HfO2 [Pca21, no. 29], C-Si pair (CO–SiHf), charge +1, spin 1/2, on the O site with 4 Hf at a mean 2.18 Å, about C1 symmetry, nucleus: C with 1 O at 1.43 Å, 1 Si at 1.85 Å and 2 Hf at 2.35 to 2.82 Å, part of the defect and with the most spin; PBEsol on HSE06 geometries (remark: the electron may be partly the host's own); isotropic HFCC for ¹³C 69.0 MHz; dipolar ¹³C hyperfine coupling constant T (A∥ = a_iso + 2T) 62.3 MHz; spin-up minus spin-down electron count in the atom's Voronoi cell 0.662 electrons
4H-SiC [P63mc, no. 186], B-C pair (BSi–CSi), 4H polytype, charge 0, spin 1/2, on the quasi-cubic site of Si and the quasi-cubic site of Si, about C1 symmetry, nucleus: C with 4 Si at 1.88 to 1.90 Å, 2.94 Å from the atom with the most spin; r2SCAN on HSE06 geometries (remark: in a test radical the isotropic part was over 25% off the all-electron value); isotropic HFCC for ¹³C 17.2 MHz; dipolar ¹³C hyperfine coupling constant T (A∥ = a_iso + 2T) 5.27 MHz
diamond (C), Au at a substitutional site (AuC), charge +1, spin 1, about C3v symmetry, nucleus: C with 4 C at 1.51 to 1.56 Å and 1 Au at 2.52 Å, 2.52 Å from the atom with the most spin, mean of 3 alike; DFT-HSE06; isotropic HFCC for ¹³C -7.29 MHz; dipolar ¹³C hyperfine coupling constant T (A∥ = a_iso + 2T) 0.53 MHz; spin-up minus spin-down electron count in the atom's Voronoi cell -0.003 electrons; net s-electron spin within the atom's projector augmented-wave sphere -0.002 electrons; p-projected spin magnetization within the atom's PAW sphere -0.007 electrons
h-BN [P63/mmc], Be on B's site next to C on N's site, at the measured lattice, charge 0, spin 1, about C2v symmetry, nucleus: C with 2 B at 1.50 Å and 1 Be at 1.76 Å, part of the defect and with the most spin; DFT-HSE06 (remark: the ground state is unsure); isotropic HFCC for ¹³C 33.0 MHz; dipolar ¹³C hyperfine coupling constant T (A∥ = a_iso + 2T) -33.3 MHz; spin-up minus spin-down electron count in the atom's Voronoi cell 1.258 electrons; net s-electron spin within the atom's projector augmented-wave sphere 0.034 electrons; p-projected spin magnetization within the atom's PAW sphere 0.718 electrons